Compound & Space group & System & Method & Result \\
\hline
monoclinic Ta$_2$W$_2$GeSi$_7$ & Cm & neutral V$_{Si}$ defect (site 4 of 7), 36-atom simulation cell & DFT-r2SCAN & mean density of states in a window of roughly ±0.4 eV centred on E$_F$ 0.253 states/eV per atom \\
tetragonal RbInTe$_2$ & I4/mcm & (101)-oriented surface, 11.3 Å slab & DFT-PBEsol & VBM depth below vacuum 4.7 eV \\
orthorhombic AuAl & Pnma & - & WC & mean density of states in a window of roughly ±0.2 eV centred on E$_F$ 0.233 states/eV per atom \\
ReNCl4 & I4 & Mo substituting for Re, 1 in 4 & rev-vdW-DF2 & total spin magnetic moment of the cell 0.998 μ_B; largest on-site spin moment 0.153 μ_B \\
tetragonal Sc$_2$Ni$_2$Sn & P4/mbm & (100)-oriented surface, 3.6 Å slab & DFT-r2SCAN & workfunction 3.3 eV \\
AlB2-type TaB$_2$ & P6/mmm & Pb$_{Ta}$ defect, 1/8 substitution & DFT-PBEsol & substitutional energy 8.2 eV \\
CaCu2ZrSn2 & R3m & - & DFT-PBE & enthalpy of formation -0.4 eV/atom \\
Al$_4$C$_2$Si & - & film, in (11$\bar{2}$0) orientation,, ca. 7 Å thick, in the ordered crystal's own setting, outermost Si sites occupied by Ge & DFT-PBEsol & VBM depth below vacuum 4.2 eV \\